Simulation summary

According to HSE06 on r²SCAN geometries, an O atom (bonded to 1 In and 3 Zn at 1.99 to 2.20 Å) in amorphous In-Zn oxide (In:Zn = 1:2) (defect-free, quenched sample 2) (remark: such values missed their lab check; a learned potential made the glass) has a ¹⁷O quadrupolar coupling constant C_Q of -3.52 MHz. At the LAK on r²SCAN geometries level, an O atom (bonded to 3 In and 1 Ga; to 2 In and 1 Ga without the defect; 2.85 Å from the defect) at an O vacancy (charge 0; the missing O was bonded to 1 In, 1 Ga and 1 Zn; nearest metals In at 1.4 Å, Zn at 1.9 Å, Zn at 2.7 Å, Ga at 3.1 Å and In at 3.4 Å) in amorphous InGaZnO_x (In/Ga/Zn molar ratio 4/2/3) (remark: such values missed their lab check; a learned potential made the glass) shows a ¹⁷O quadrupolar coupling constant C_Q of -2.74 MHz.